formula  symmetry  system  theory  remark  result
defect chalcopyrite HgGa2Se4  -  +1% uniaxial strain along [001]  LDA  -  mean electron mass 0.10 electron masses
Zr2SnS3Se3  P3m1  -  LDA  doubtful: the gap is so narrow that the bands may be crossed or inverted  calculated band gap 0.12 eV
MnFe3Ni12  P4/mmm  -0.5% uniaxial strain along [110]  HSE06  -  net moment 1.47 μB per atom
Sn5S2Se2Te  No. 160  -  mTASK  -  calculated smallest direct gap 0.532 eV
VNb2CN2  No. 164  -  AM05  -  density of states within about 0.2 eV of the Fermi level 0.601 states/eV per atom
Co2Cu7  No. 162  -  PBEsol  -  net moment 0.32 μB per atom
Ca2ScBiO6  No. 225  -  r2SCAN  -  energy of formation -2.52 eV per atom
Bi2Sb4SeTe8  No. 156  +2.25% shear strain between [1-100] and [11-20]  r2SCAN+D3(BJ)  -  calculated smallest direct gap 0.257 eV
C14H12F4Br2N2  No. 14  -  r2SCAN+D4  doubtful: the result may owe much to the strain of another method's geometry  mean electron mass 4.43 electron masses
MnFe8Ni3  Pmmm  at 7.5 GPa  HSE06  -  net moment 2.51 μB per atom
MgAl2Se4  No. 46  C2 order  LDA  doubtful: it includes the strain energy of another functional's geometry  energy of formation -0.95 eV per atom
NbRu5CoAl5  No. 119  -  PET-MAD-S 1.6 (machine-learned potential)  -  volume 13.4 Å³ per atom